Computed values

| crystal | space group | system | theory | remark | result | experiment |
|---|---|---|---|---|---|---|
| zinc metastannate | C2/m | [010] axis strained uniaxially by -2% | DFT (PBE) | doubtful | orientationally averaged effective hole mass (harmonic average) 2.902 m_0 | - |
| FeMo$_{2}$ intermetallic | P$\bar{3}$m1 | P$\bar{3}$m1 chemical order, 42% hetero-pairs | DFT (PBE) | - | net magnetization 0.72 μB/atom | - |
| La2FeGaO6 | P4/mmm | - | HSEsol | doubtful | max. atomic spin moment m$_{s}$ 1.736 Bohr magnetons | - |
| α-quartz silica | - | - | HSE06 hybrid DFT | - | theoretical VBM–CBM gap 7.51 eV | band gap = 9.0 eV (quartz, approximate) |
| magnesium aluminum hafnium oxide (MgAl$_{2}$HfO$_{6}$) | Imm2 | - | DFT (PBE) | - | average volume per atom 9.8 A^3/atom | - |
| yttrium scandium indium nitride (YScInN$_{3}$) | Imm2 | - | AM05 | - | theoretical direct band gap 1.457 eV | - |
| strontium hafnate | P4mm | under an applied pressure of 10 GPa | HSEsol | - | theoretical VBM–CBM gap 5.30 eV | SrHfO3 (cubic perovskite, Pm-3m) at ambient pressure: band gap = 6.1 eV |
| In$_{2}$NAs | P3m1 | biaxial ε$_{∥}$ = +0.75%, (0001) plane | DFT (PBE) | - | average volume per atom 22.4 A^3/atom | - |
| ScZrH4 | R-3m | - | DFT (PBEsol) | - | average volume per atom 8.9 A^3/atom | - |
| SrNi2Ag6In3 | P6/mmm | - | DFT (PBE) | - | max. atomic spin moment m$_{s}$ 0.000 Bohr magnetons | - |
| FeCoNi$_{2}$ intermetallic | Pmm2 | biaxial ε$_{∥}$ = -3%, (001) plane | DFT (PBEsol) | - | longest center-to-vertex distance in the Co coordination polyhedron 2.476 angstrom; (001) out-of-plane strain 3.330 % | - |
| PbB$_{2}$GeO$_{6}$ | R$\bar{3}$ | biaxial ε$_{∥}$ = -1%, (0001) plane | DFT (PBE) | - | (0001) out-of-plane strain 1.257 % | - |
| LuScGaAlO$_{6}$ | Cm | - | MACE-MPA-0 (machine-learned potential) | - | formation energy per atom -3.08 eV per atom | - |
| WPCl | - | two-dimensional structure, biaxial strain ε$_{∥}$ = +1% | DFT (PBE) | doubtful | E$_{vac}$ − E$_{CBM}$ 5.51 eV | - |
| W3Mo4 | R3m | - | DFT (PBEsol) | - | a-axis length 4.441 angstrom; c lattice constant 19.07 angstrom; density 14.31 g/cm³; nearest-neighbor distance averaged over all atoms 2.719 angstrom; shortest W nearest-neighbour distance 2.719 angstrom; longest center-to-vertex distance in the W coordination polyhedron 2.726 angstrom | - |
| Al6P5As | P3m1 | - | GFN1-xTB (tight binding) | - | lowest zone-centre optic mode frequency (negative when imaginary) 46.96 1/cm | - |
| scandium indium gallium nitride (Sc$_{3}$InGa$_{2}$N$_{6}$) | C2/c | - | r2SCAN meta-GGA | doubtful | conduction-band effective mass 0.62 m_0 | - |
| vanadium disulfide | - | two-dimensional structure, biaxial strain ε$_{∥}$ = -2.4% | DFT (PBEsol) | - | theoretical VBM–CBM gap 0.00 eV | - |
| Na3OCl | Pm-3m | - | DFT (PBEsol) | without LO-TO splitting | highest optical phonon frequency at Γ 409 1/cm | - |
| lanthanum yttrium aluminum oxide (LaYAl$_{2}$O$_{6}$) | R32 | - | LAK | doubtful | orientationally averaged effective hole mass (harmonic average) 1.717 m_0 | - |
| lanthanum lead hafnium oxide (La$_{2}$PbHfO$_{6}$) | R$\bar{3}$ | under an applied pressure of 6 GPa | r2SCAN meta-GGA | - | relative change in volume ΔV/V$_{0}$ -5.639 % | - |
| CuPdSn intermetallic | I4/mmm | - | PET-OMat-S (machine-learned potential) | - | formation energy per atom -0.27 eV per atom | - |
| O6RuSnSr2 | P4/mbm, No. 127 | - | DFT (PBEsol) | - | net magnetization 0.14 μB/atom | - |
| Al5N3As2 | I-4m2 | - | LAK | - | DOS near E$_{F}$ (about ±0.2 eV) 0.066 states/eV per atom | - |